r2SCAN meta-GGA predicts that Y5Al2Bi2 in Cmce has a total magnetic moment per atom of 0.1 μ_B/atom.
r2SCAN meta-GGA gives Sr3WO6 in P21/c a total magnetic moment per atom of 0.0 μ_B/atom.